Task: estimate the r²SCAN+rVV10 with the gap of G0W0 from r²SCAN, with independent particles result for zinc iridium telluride (ZnIr2Te4) [Fd-3m, cubic] (gap: G0W0, wavelength: 365, period: 100, width: 30, height: 150).
Answer: film n at 365 nm 2.90 and film k at 365 nm 2.27

Q: What does DFT (PBEsol) give for CuAg2Zn3 [P4/mmm]?
A: The formation energy is -0.08 eV atom⁻¹.

Q: What does DFT (r2SCAN) give for silver aluminum oxide (Ag6Al7O12) [P-31m, trigonal]?
A: The formation energy is -2.29 eV atom⁻¹.

Task: estimate the PBE0 result for cesium erbium aluminum oxide (Cs2ErAlO4) [I-4, tetragonal] (remark: 4f levels left out).
Answer: calculated direct band gap 5.75 eV